DFT results

| formula | space group | system | method | remark | result |
|---|---|---|---|---|---|
| adsorbed N(CH3)2 on the Al/Ru-terminated (110) surface of RuAl | - | 1.01 nm² surface supercell | RPBE//rev-vdW-DF2 | not checked against measurements; at best metastable in rev-vdW-DF2; a forced packing, past saturation | average formation energy ΔE_form per adsorbed species at 7.9 adsorbates/nm², with gaseous CH4, NH3 and H2 as references 5.38 eV |
| polar o-Hf0.5Zr0.5O2 co-doped with cation-site Sc (3.12%) and anion-site F (1.56%) | - | σ = 0, Zr16Hf15ScO63F SQS (one configuration), monodomain, direction 1 = longest axis, direction 3 = +P defined from the fluorite structure | r2SCAN+rVV10 | not checked against measurements | e33 -1.46 C m⁻²; e31 -1.57 C m⁻²; e32 -1.62 C m⁻²; e15 -0.25 C m⁻²; e24 0.65 C m⁻² |
| InGaZnO4 (amorphous, 6.9 surface OH per nm²) | - | surface Ga atom (bonded to 4 O, and to Cl of the adsorbate; 2.3 Å below the adsorbate-free surface's top heavy atom) beside the adsorbed product of the step O-H* + O-ZrCl3* → (O)2ZrCl2* + HCl (earlier: ZrCl4 binds at O-H and loses Cl as HCl), 0.86 nm⁻² coverage | r2SCAN ΔSCF on r2SCAN+rVV10 geometries | its lab check passed, but had no case like this; one small patch, and a learned potential made the glass; the surface is metastable, as it has a lower form; the product may have lower forms | XPS chemical shift of Ga 2p3/2 from the substrate component 0.37 eV; initial-state contribution to the Ga 2p3/2 core-level shift relative to the substrate peak 0.23 eV; Ga 2p3/2 final-state shift vs. the substrate line 0.14 eV |
| elementary step CH3C(C)(O)O* + * → CH3C(O)O* + C* on Ir(100) | - | - | rev-vdW-DF2 | not checked against measurements | reaction energy with each species adsorbed separately -1.44 eV |
| amorphous In-Ga-Zn-O (In:Ga:Zn = 10:1:1) | - | O atom (neighbours Zn at 1.96 Å (which has 4 O), In at 2.15 Å (5 O), In at 2.27 Å (6 O), In at 2.33 Å (6 O); 2.14 Å from the defect) at an O vacancy (charge +2; the missing O was bonded to 2 In and 2 Zn; nearest metals Zn at 2.2 Å, In at 2.3 Å, In at 2.5 Å, Zn at 2.5 Å and In at 3.4 Å) | LAK with a full core hole on r2SCAN geometries | such values missed their lab check; a learned potential made the glass | shift in the O K-edge absorption threshold with respect to the same atom without the defect -0.27 eV; shift of the intensity-weighted mean energy of the O K-edge absorption vs. the same atom with the defect absent -0.51 eV |
| amorphous In-Ga-Zn oxide (In:Ga:Zn = 5:1:6) | - | O atom (bonded to 2 In and 2 Zn; 2.99 Å from the defect) at an O vacancy (charge 0; the missing O was bonded to 3 In and 1 Zn; nearest metals Zn at 1.6 Å, In at 2.1 Å, In at 2.3 Å, In at 2.8 Å and In at 2.9 Å) | r²SCAN | such values missed their lab check; a learned potential made the glass | oxygen-17 quadrupolar coupling C_Q 3.76 MHz; quadrupolar asymmetry 0.25 |
| conversion of adsorbed N2H4 to 2 NH2 adsorbates on acac/Mo(110) at a surface ligand density of 2.3 nm⁻² | - | 1.75 nm² cell, acac: acetylacetonate | optB88-vdW//rev-vdW-DF2 | the same calculation in rev-vdW-DF2 missed its lab check on clean surfaces' barriers; the layer has a lower arrangement that the search missed | activation energy from the adsorbed reactant 0.37 eV |
| aqueous germanium–germanium bond oxidation in the Ge(GeH3)2(OH)–GeH3 cluster model of Ge with ClO⁻ as the oxidant | - | oxidation in a single elementary step, 1 molar etchant, 3 more waters included explicitly | LC-ωPBE-D3(BJ)/SMD//B3LYP-D4 | this method missed its lab check; only the oxidant's O transfer was searched, and its Cl transfer may be much faster; ωB97M-V's barriers for Ge and SiGe are far above those from measured etch rates | Gibbs energy of activation at 25 °C taken as the largest increase from the reactants or any preceding minimum 113.3 kJ/mol; lg(k/s⁻¹) per bond from Eyring theory at 25 °C and c(etchant) = 1 mol/L -7.1 |
| the product complex of the gas-phase ligand exchange Ti(CH3)2F2 + Al(CH3)3 → Ti(CH3)3F + Al(CH3)2F | - | singlet | ωB97X-D3(BJ) | - | Ti-F bond length (bond that breaks during the reaction) 2.04 Å; titanium-fluorine bond order from Mayer analysis for the bond that the reaction breaks 0.37; Al-C bond length (bond that breaks during the reaction) 4.35 Å; aluminum-carbon bond order from Mayer analysis for the bond that the reaction breaks 0.00; Ti-C bond distance (bond that forms during the reaction) 2.04 Å; Mayer bond order for the titanium–carbon bond established in the course of the reaction 1.19 |
| amorphous ternary oxide containing indium and zinc in a mole ratio of 2 to 1 | - | O atom (bonded to 3 In; 3.58 Å from the defect) at an O vacancy (charge 0; the missing O was bonded to 4 In; nearest metals In at 1.7 Å, In at 2.4 Å, In at 2.5 Å, In at 2.8 Å and Zn at 3.7 Å) | r²SCAN | not checked against measurements; a learned potential made the glass; includes a lasting rearrangement of the glass; with the core hole its sign may differ | O 1s XPS binding energy shift (initial-state approximation) referenced to the mean of all O sites in the defect-free film 0.20 eV; initial-state O 1s core-level binding energy shift relative to the same atom in the defect-free structure 0.46 eV |
| Ta atom occupying an Ru site in amorphous Ru50Ti50 | - | mean across local environments, one per site | PBEsol on r2SCAN geometries | not checked against measurements; a learned potential made the glass; sites were chosen for an easy hop of the host's atom | energy gained on bringing a Ru vacancy from far away to a neighbouring site -0.20 eV |
| bixbyite In2O3 | Ia-3 | Sn–vacancy complex (Sn_In–V_In), at In sites with 6 O neighbors (average 2.18 Å) and 6 O neighbors (average 2.19 Å), spin moment 2 μB in the +2 charge state and 1 μB in the +1 charge state | HISS + one-dimensional multiphonon theory with HSE06 coupling | other routes probably dominate; depends on where the coupling is taken; such values missed their lab check badly, and real capture can be far faster | electron-capture cross section of the +2 charge state at 300 K, direct multiphonon process 4.3e-17 cm² |
| in-plane Al diffusion along the coincidence interface between Cu(111) and Si-terminated 3C-SiC(111) | - | surface cell ratio 13:9, misorientation 13.9°, ε1 = -1.4% and ε2 = -1.4% in SiC | GGA-PBEsol | the same calculation in r2SCAN missed its lab check; an idealized interface | Q = E_f + E_m along [-101] (E_f = 0 if no defect must form) 1.75 eV; Q = E_f + E_m along [1-21] (E_f = 0 if no defect must form) 1.75 eV; activation energy difference relative to bulk diffusion, along the easiest direction -0.23 eV; Q_gb,min − Q_bulk + E_seg -0.20 eV |
| interstitially incorporated C close to where the SiO2 film meets the 4H-SiC(1-100) substrate | - | bonded to 1 C + 2 Si at q = +2 and to 4 Si at q = -2, 4H-SiC, 6.2 Å from interface 2 | HSE | one site in one model | total spin moment in charge state 0 2 μB; shortest interatomic distance from the C atom to a bonded neighbor, C, charge state 0 1.359 Å; IAO charge of the C atom, charge state 0 -0.64 e; maximum Hirshfeld spin moment on a single atom (C), charge state 0 0.54 μB |
| Zn substitution for Si at the (131) TB of C54 TiSi2 | - | one impurity atom per 0.73 nm², a being the shortest cell edge and c the longest | RPBE | not checked against measurements | change in Griffith work of interfacial separation per solute atom (Rice-Wang, negative if embrittling), solute kept at the site where cleavage finds it -0.07 eV |
| amorphous ternary oxide containing gallium and zinc in a mole ratio of 1 to 5 | - | O atom (neighbours Zn at 1.83 Å (which has 4 O), Zn at 1.86 Å (4 O), Zn at 1.91 Å (4 O); 2.74 Å from the defect) at an O vacancy (charge +2; the missing O was bonded to 1 Ga and 2 Zn; nearest metals Ga at 2.4 Å, Zn at 2.7 Å, Zn at 2.7 Å, Zn at 2.7 Å and Zn at 2.8 Å) | LAK with a full core hole on r2SCAN geometries | such values missed their lab check; a learned potential made the glass | shift in the O K-edge absorption threshold with respect to the same atom without the defect -0.28 eV; shift of the intensity-weighted mean energy of the O K-edge absorption vs. the same atom with the defect absent 0.14 eV |
| monoclinic Ga2O3 | - | Ca–vacancy complex (Ca_Ga–V_O), charge 0, spin 1/2, on the O site with 3 Ga at a mean 1.91 Å and the Ga site with 6 O at a mean 2.00 Å, about C1 symmetry, nucleus: O with 3 Ga at 1.86 to 1.92 Å, 3.5 Å from the atom with the most spin | r2SCAN on HSE06 geometries | this charge is never the stable one | ¹⁷O quadrupole coupling constant 6.92 MHz; Voronoi atomic spin population ρ 0.020 electrons |
| hydrogen-passivated silicon (001) 2×1 surface at +3.0% strain parallel to the surface | - | neutral Pb atom on Si's site, surface cell area 2.51 nm² | RPBE//r2SCAN+rVV10 | r2SCAN+rVV10 missed its lab check | E_seg, 9th → 6th layer (negative if favorable) -0.01 eV |
| the aqueous cleavage of the Si-Si bond of SiF3-SiH2BH3⁻ (a cluster model of boron-doped silicon) by F⁻ | - | 3 further explicit waters, etchant at 1 mol/L, associative path | PBE0-D3(BJ)/SMD//B3LYP-D4 | this method missed its lab check; continuum solvation is poor at so high a charge; a lower path may exist | Gibbs energy of activation at 25 °C taken as the largest increase from the reactants or any preceding minimum 130.3 kJ/mol; lg(k/s⁻¹) per bond from Eyring theory at 25 °C and c(etchant) = 1 mol/L -10.0 |
| the reaction SiH3CH3* → CH3* + SiH3* on Ni/Si-terminated NiSi(111) precovered with 5.2 CH3 per nm² | - | 1.16 nm² cell | harmonic transition-state theory on RPBE//rev-vdW-DF2 | the barrier may be too high, as the path starts above the reactants' lowest state; the layer rearranges into a higher form than its reference, and a lower one may exist | log10 of the reverse rate coefficient in s⁻¹ per surface site at 300 °C, for unit coverages of the reacting species 1.6; log10 of the reactive sticking probability at 300 °C, assuming no blocking by the layer -27.9 |
| SiHI2* on iPr-DAD-precovered Si-terminated CoSi2(111) (0.7 iPr-DAD per nm²) | - | 1.49 nm² cell, iPr-dad: 1,4-diisopropyl-1,4-diazabutadiene | r2SCAN+rVV10//rev-vdW-DF2 | the same calculation in rev-vdW-DF2 missed its lab check on clean surfaces | formation energy (gas-phase references: HI, SiH4, H2) -3.16 eV |
| monoclinic HfO2 | P2_1/c | Nb–Si complex (Nb_Hf–Si_Hf), charge 0, spin 1/2, about C1 symmetry, nucleus: Si with 4 O at 1.64 to 1.72 Å, part of the defect, 3.81 Å from the atom with the most spin | r2SCAN on HSE06 geometries | the isotropic part lacks core polarization | ²⁹Si isotropic hf coupling (A_xx + A_yy + A_zz)/3 -2.10 MHz; A_dip(²⁹Si) (A∥ = A_iso + 2A_dip) -0.32 MHz |
| TiO2(001) (anatase, hydroxylated, terminal OH at 4.7 nm⁻²) | - | C atom (bonded to 3 H and Si; one of 3 alike) of intact adsorbed trimethyl(pyrrolidino)silane, 0.78 nm⁻² coverage | HSE06 ΔSCF on r2SCAN+rVV10 geometries | its lab check passed, but had no case like this; the real surface's full reconstruction is left out; at best metastable, as a reacted form is lower | C 1s binding energy (referenced to the vacuum level of the adsorbate-free surface, calibrated to one measured line) 289.42 eV |
| substitutional N on an O site near the amorphous Al2O3/amorphous InGaZnO4 interface | - | 6.5 Å into the a-InGaZnO4 from interface 1 | HSE | one site in one model; includes a wider rearrangement of the stack; a lower state of another sort isn't counted; an unsure charge correction; its depth differs with its charge; this method missed its lab check | E(+7/+5) − E_V, with E_V of amorphous InGaZnO4 1.35 eV |
| isolated Co adatom on Cu(110) under 1.5% biaxial compressive strain | - | - | transition-state theory on RPBE with r2SCAN+rVV10's prefactor | not checked against measurements | hopping rate per path in the easiest direction at 25 °C 8.3e+06 s⁻¹; hopping rate per path in the easiest direction at 100 °C 1.1e+08 s⁻¹; hopping rate per path in the easiest direction at 250 °C 2e+09 s⁻¹; hopping rate per path in the easiest direction at 400 °C 1e+10 s⁻¹ |
| ordered Hf0.5Zr0.5O2 | Pc | O self-interstitial (O_i), total spin moment of 0 μB in the +2 charge state and 1 μB in the +1 charge state, with a metastable structure in the +2 charge state | HSE | one charge is never the lowest (negative U); one vibration describes it poorly; such values missed their lab check | effective harmonic phonon energy of the q = +2 potential energy curve in the +2/+1 configuration coordinate diagram 59 meV; Huang–Rhys factor in charge state +1, starting from the geometry of charge state +2 150; effective harmonic phonon energy of the q = +1 potential energy curve in the +2/+1 configuration coordinate diagram 28 meV |
| initially bare cubic TaN(100), then modified (added F: 1.3 per nm²) | - | recoil ejection of F from the surface, PKA: outermost F with 1 F–Ta bond to the surface, E_PKA = 6.29 eV, direction: outward normal, cell: 0.77 nm², temperature: 0 K, one trajectory | r2SCAN molecular dynamics | the fragment may still share charge with the slab where its flight was stopped | backward pull on the F atom 7 fs into the trajectory 3.16 eV/Å; backward pull on the F atom 15.13 fs into the trajectory 2.29 eV/Å; backward pull on the F atom 23.03 fs into the trajectory 1.60 eV/Å; backward pull on the F atom 33.92 fs into the trajectory 0.85 eV/Å; backward pull on the F atom 46.02 fs into the trajectory 0.45 eV/Å |
| α-cristobalite SiO2(101) at a hydroxyl coverage of 4.9 nm⁻² (one OH per silanol Si) | - | reaction La-O-H* + Ti(OMe)4 → La-O-Ti(OMe)3* + MeOH (next cycle's ligand exchange; following O-H* + LaCp3 → O-La(C5H5)2* + CpH and then O-La(C5H5)2* + H2O → O-La(C5H5)(OH)* + CpH and then O-La(C5H5)(OH)* + H2O → O-La(OH)2* + CpH; the grafted La is bonded to two O and two OH of the surface), 1.63 nm² surface cell | rev-vdW-DF2//r2SCAN+rVV10 | r2SCAN+rVV10 missed its lab check on barriers; the starting surface has a lower form | activation energy from the adsorbed state 0.65 eV; transition-state energy relative to the separated reactants -1.46 eV; reverse barrier from the adsorbed products 0.21 eV; overall barrier for reaction and desorption, taken as the largest uphill energy difference from any earlier to any later state 1.10 eV |
| rutile GeO2 | P42/mnm | F on O's site next to N on O's site, charge 0, C2v symmetry, local vibrational mode: the 2nd highest of 2 | RPBE at r2SCAN's lattice | its lab check passed, but had no case like this; may lie within the host's longitudinal optical band | harmonic wavenumber 891 1/cm |
| a 3-atom Al cluster on monolayer MoSe2 | - | lowest flat-lying form | r2SCAN+rVV10 | - | shortest Al-Al bond length in the cluster 2.64 Å; shortest adsorbate–Se(surface) distance 2.55 Å; total Bader charge of the cluster 1.07 e; Hirshfeld net spin population N↑ − N↓ of the cluster 0.5 μB; adhesion energy from a single-point free-cluster reference at the supported geometry (positive if bound) 1.47 eV |
| amorphous In-Ga-Zn oxide (In:Ga:Zn = 4:2:3) | - | In atom (neighbours O at 2.11, 2.13, 2.19 and 2.23 Å; nearest metal Ga at 3.12 Å; 2.22 Å from the defect) with the most spin in its sphere at an O vacancy with one H 3.1 Å away (charge 0; as H on metal; the missing O was bonded to 1 In, 1 Ga and 2 Zn; the metals nearest to the vacant site are Zn at 1.9 Å, In at 2.2 Å, In at 2.4 Å, Ga at 2.7 Å and Ga at 3.4 Å) | LAK on r2SCAN geometries | not checked against measurements; a learned potential made the glass; it may ionize in a larger cell; the isotropic part lacks core polarization; this form is never the stable one in HSE06 | ¹¹⁵In isotropic hyperfine coupling constant 3259 MHz; ¹¹⁵In A-tensor principal value (smallest by absolute value) 3185 MHz; intermediate-magnitude principal value of the ¹¹⁵In hyperfine tensor 3189 MHz; ¹¹⁵In HFCC (largest-magnitude principal component) 3403 MHz |
| amorphous ternary oxide containing indium and gallium in a mole ratio of 3 to 1 | - | In atom (bonded to 5 O; 3.79 Å from the defect) at an O vacancy (charge 0; the missing O was bonded to 3 In; nearest metals In at 1.6 Å, In at 1.8 Å, In at 2.3 Å, Ga at 3.6 Å and In at 3.8 Å) | LAK on r2SCAN geometries | such values missed their lab check, which had only other elements; a learned potential made the glass | nuclear quadrupole interaction constant C_Q(¹¹⁵In) -299 MHz |